Calculations on a (112̄0) slab of ordered HfAs₀.₅P₀.₅ [P6₃/mmc, no. 194] (7.4 Å thick film) with r2SCAN (remark: doubtful: it includes the strain energy of another functional's geometry) yield a γ_surf of 1.8 J/m2.
Calculations on a (100) slab of FeRu₃Sc₄ [I4/mmm, no. 139] (4.5 Å thick film) with PBEsol yield a γ_surf of 1.8 J/m2.